rhombohedral Nb<sub>6</sub>Cr<sub>7</sub> intermetallic in R-3m, #166 by DFT-PBEsol -> formation energy per atom 0.0 eV/atom
Ca4PBr5 in C2/m by DFT-r2SCAN -> formation energy per atom -2.2 eV/atom
Sc6Cu4AlIn in I4/mmm by DFT-PBEsol -> formation energy per atom -0.3 eV/atom
YIrGe in Pnma by DFT-HSE06 (remark: doubtful: it includes the strain energy of another functional's geometry) -> formation energy per atom -1.1 eV/atom
monoclinic Ta<sub>5</sub>V<sub>4</sub>Mo intermetallic in Cm, #8 by vdW-DF-cx (remark: doubtful: it includes the strain energy of another functional's geometry) -> formation energy per atom 0.0 eV/atom
tetragonal Rb<sub>2</sub>ZrBr<sub>5</sub>Cl in I4mm, #107 by DFT-PBEsol -> formation energy per atom -1.8 eV/atom
monoclinic Au<sub>7</sub>Cd<sub>2</sub>Ag intermetallic in Cm, #8 by DFT-r2SCAN -> formation energy per atom -0.1 eV/atom
monoclinic Au<sub>3</sub>Sn<sub>2</sub>Sb<sub>2</sub> (gold tin antimonide) in C2/m, #12 by DFT-r2SCAN -> formation energy per atom -0.1 eV/atom
orthorhombic Ti<sub>3</sub>Nb<sub>3</sub>Rh<sub>4</sub>Cu<sub>4</sub>Al<sub>2</sub> in Fmm2, #42 by mBEEF (remark: doubtful: it includes the strain energy of another functional's geometry) -> formation energy per atom -0.4 eV/atom
tetragonal V<sub>2</sub>Se (vanadium selenide) in P4/nmm, #129 by DFT-r2SCAN (remark: doubtful: it includes the strain energy of another functional's geometry) -> formation energy per atom -0.5 eV/atom
orthorhombic SiSn in Pnnm, #58 by DFT-HSE06 -> formation energy per atom 0.1 eV/atom
monoclinic V<sub>6</sub>BC<sub>3</sub> in C2/m, #12 by DFT-r2SCAN -> formation energy per atom -0.5 eV/atom
monoclinic Y<sub>2</sub>Ag<sub>2</sub>ZrTiS<sub>8</sub> in C2/m, #12 by SCAN -> formation energy per atom -1.6 eV/atom
monoclinic SrLaF<sub>5</sub> (strontium lanthanum fluoride) in C2/c, #15 by DFT-PBEsol -> formation energy per atom -4.0 eV/atom
hexagonal Mg<sub>3</sub>Y<sub>3</sub>Rh<sub>2</sub>Zn intermetallic in P-62m, #189 by PET-OMAD-S (machine-learned potential) -> formation energy per atom -0.5 eV/atom
trigonal Au<sub>2</sub>Zn<sub>3</sub> intermetallic in P-3m1, #164 by PBEsol+D3(BJ) (remark: doubtful: it includes the strain energy of another functional's geometry) -> formation energy per atom -0.1 eV/atom